{"compound": "ZrVSi2", "space_group": "No. 31", "system": "+1.8% shear deformation between [001] and [010]", "method": "LDA", "mean distance to the nearest neighbour [Å]": 2.476, "shortest distance from Zr to its first shell of neighbours [Å]": 2.639, "longest distance from Zr to its first shell of neighbours [Å]": 2.911}
{"compound": "BaCa2F6", "space_group": "P-3m1", "method": "PBEsol", "density [g/cm³]": 4.010, "mean distance to the nearest neighbour [Å]": 2.354, "lattice constant a [Å]": 4.027, "lattice constant c [Å]": 9.771, "mean distance from the Ba site to its 8 nearest neighbours [Å]": 2.589}
{"compound": "ZrSSe", "space_group": "No. 156", "method": "MACE-MPA-0+D3(BJ) (machine-learned potential)", "bulk modulus [GPa]": 35}
{"compound": "Ti3VO6", "space_group": "R3", "system": "+1.5% uniaxial strain along [11-20]", "method": "PBEsol", "volume [Å³ per atom]": 10}